Compound  Symmetry  System  Theory  Near-Fermi-level density of states (DOS, window half-width ≈ 0.2 eV) [states/eV per atom]  Spin polarization P close to the Fermi level [%]  Largest on-site spin moment [Bohr magnetons]
NiCo(10-11)  No. 166  film 8.5 angstroms in thickness  r²SCAN  0.954  -70.83  2.026